First-principles data

With GGA-PBEsol, we obtain for Cu_Ni (4-fold site) in nickel sulfide Ni3S4 (I41/amd, tetragonal) (1/12 substitution) a substitution energy of 0.6 eV.

Calculations on Ga_Si (site 1 of 4) in HfSiC2 (Cm, monoclinic) (1/12 substitution) with GGA-PBEsol yield a substitution energy of 1.6 eV.

With LDA, we obtain for Na substituting for K in KO3Br (R3m) (1 in 7) a substitution energy of 0.8 eV.

With MACE-MPA-0 (machine-learned potential), we obtain for Br_Se in HfReS2Se2 (P-6m2, hexagonal) ((0001) biaxial strain ε_∥ = +2.4% (ordered-cell indexing), 1 of 8 sublattice sites) (remark: doubtful: it includes the strain energy of another functional's geometry) a substitution energy of -0.6 eV.

Calculations on Se_Sb in ordered NaMgSb0.5As0.5 (Pmma, orthorhombic) (1/4 substitution) with r²SCAN (remark: doubtful: it includes the strain energy of another functional's geometry) yield a substitution energy of -0.2 eV.

Calculations on Se_Te (3-fold site) in rhombohedral Sb2Te3 (R-3m, rhombohedral) (1/21 substitution) with rev-vdW-DF2 yield a substitution energy of -0.2 eV.

Calculations on C_P in ordered Ga0.5Al0.5P0.5Sb0.5 (R3m, rhombohedral) (1/7 substitution) with MACE-MPA-0 (machine-learned potential) yield a substitution energy of 2.5 eV.

With SevenNet-0 (machine-learned potential), we obtain for Zr_Ta in ordered Ta0.5Nb0.5Cr2 (F-43m, cubic) (1/4 substitution) a substitution energy of 0.5 eV.

Calculations on As_Si (site 1 of 3) in GeSi5 (I-4m2, tetragonal) (1/25 substitution) with GGA-PBE (remark: doubtful: it includes the strain energy of another functional's geometry) yield a substitution energy of 0.5 eV.

With LDA, we obtain for Se_P in barium manganese phosphide BaMn2P2 (I4/mmm, tetragonal) (1/10 substitution) (remark: doubtful: it includes the strain energy of another functional's geometry) a substitution energy of 0.3 eV.

With LDA, we obtain for S_N (site 2 of 4) in scandium aluminum nitride Sc5AlN6 (P2/m, monoclinic) (1/12 substitution) (remark: doubtful: it includes the strain energy of another functional's geometry) a substitution energy of 1.8 eV.

Calculations on C_N (site 1 of 3) in yttrium scandium nitride YSc4N5 (R-3m, rhombohedral) (1/15 substitution) with SevenNet-l3i5 (machine-learned potential) yield a substitution energy of 3.2 eV.